Calculated properties

[revPBE0+SOC] orthorhombic Cd5S3SeTe (Imm2): calculated direct gap Eg,dir = 1.842 eV